Compound & Space group & Case & Method & Result \\
\hline
tetragonal BaPbTi$_2$O$_6$ & #107 & (1 1 0) facet & r²SCAN & surface formation energy 0.9 J/m2 \\
Y2Zr4C3N3 & P3m1 & - & r²SCAN & rigidity modulus 157 GPa; Young's modulus 378 GPa \\